underdense amorphous InGaZnO4 of density 5.53 g/cm³, Ga atom (bonded to 4 O at 1.83 to 1.88 Å), defect-free, melt-quenched sample 7
functional: r²SCAN with semicore states
remark: such values missed their lab check; a learned potential made the glass
⁷¹Ga QCC (C_Q): 19.6 MHz

amorphous indium gallium zinc oxide with an atomic ratio of In:Ga:Zn = 2:2:1, Ga atom (bonded to 4 O at 1.82 to 1.91 Å), defect-free, melt-quenched sample 8
functional: HSE06 on r²SCAN geometries
remark: such values missed their lab check; a learned potential made the glass
⁷¹Ga QCC (C_Q): -19.5 MHz